DFT results

We ran r2SCAN on Rb₂PdF₂IBr [Pm] and found that its mean distance from Br to its nearest neighbour is 2.384 Å and its mean distance from I to its nearest neighbour is 2.557 Å.
We ran r2SCAN on KRb₃BrCl₃F₄ [Amm2] and found that its mean distance from Br to its nearest neighbour is 2.235 Å.
We ran r2SCAN on Rb₂ScInI₄Br₂ [P-1] and found that its mean distance from Br to its nearest neighbour is 2.626 Å.
We ran r2SCAN on Rb2NaRhI2Br4 [C2/m] and found that its mean distance from Br to its nearest neighbour is 2.518 Å and its mean distance from I to its nearest neighbour is 2.714 Å.
We ran HSE06 on Rb₂InBiBr₅Cl [P1] and found that its mean distance from Br to its nearest neighbour is 2.875 Å.
When ordered CsSnBr₁.₂₅Cl₁.₇₅ [Pm] is calculated with r2SCAN, the mean distance from Br to its nearest neighbour is 2.925 Å and the mean distance from Cl to its nearest neighbour is 2.729 Å.
We ran r2SCAN on RbCsMgBr₃Cl [Imm2] and found that its mean distance from Br to its nearest neighbour is 2.687 Å.
We ran PBEsol on Na₂YAgI₅Br [P1] and found that its mean distance from Br to its nearest neighbour is 2.715 Å.